First-principles data

Compound  Space group  Method  ΔE$_f$ [eV per atom]
Sc$_3$NiZn$_2$  P4/mmm  PET-OMat-S (machine-learned potential)  -0.42